Calculated properties

[r2SCAN meta-GGA] orthorhombic rhodium silicide RhSi [Pnma, #62], isolated [001] wire in vacuum, 0.47 nm in diameter,, Rh4Si4 per period, 8 atoms in total (remark: partly reconstructed from the ideal cut): mean bond-length relaxation (d_relaxed − d_ideal)/d_ideal from the ideal cut = -5.4 %, maximum transverse internuclear separation d_max in the wire = 3.4 angstrom